{"compound": "Co5Mo2Cr", "space_group": "Cmmm", "method": "optB88-vdW", "remark": "doubtful: it includes the strain energy of another functional's geometry", "Cr3Co5–Mo3Co5 mixing energy (Cmmm endmembers as reference) [meV atom⁻¹]": -42.80}